Simulation summary

compound; system; theory; remark; absolute height of the 1st of 3 peaks in the oxygen K-edge absorption spectrum [Mb]; maximum cross-section σ_max of O K-edge absorption peak 2 of 3 [Mb]; O K-edge absorption cross section at the 3rd of 3 peaks [Mb]
In-Ga-O in the amorphous phase (In:Ga at. ratio 1:5); "O atom (of a hydroxyl; neighbours Ga at 1.95 Å (which has 4 O), Ga at 2.24 Å (5 O), In at 2.24 Å (6 O); H at 0.995 Å; 0.99 Å from the defect) at interstitial H (charge +1; as a hydroxyl; nearest metals Ga at 2.4 Å, Ga at 2.5 Å, Ga at 2.6 Å, In at 2.8 Å and Ga at 2.8 Å), smeared by 1 eV, energy axis anchored to the peak position measured for ZnO"; r²SCAN with a full core hole; "not checked against measurements; a learned potential made the glass"; 1.00; 0.83; 1.18